Calculated properties

- Pb6SnSe7 (I4/mmm), +1% [001] uniaxial strain: GFN1-xTB (tight binding) elastic strain energy 2.074 meV per atom, uniaxial stress (tension positive) 2.494 GPa